Computed values

crystal; space group; theory; result
LaPd2Sn; Pnma; DFT (r2SCAN); "plasma energy ħω_p 1.95 eV; RMS Fermi velocity 3.20 ×10⁵ m/s; ρλ 45.9 ×10⁻¹⁶ Ω m²; lowest free-carrier plasma energy 1.46 eV; maximum plasma energy ħω_p 2.37 eV; ρλ product along the best axis 29.7 ×10⁻¹⁶ Ω m²"
Cu1 F9 Tl3 Zn2; C2/m; r²SCAN+U; magnetic moment per atom 0.0 μB per atom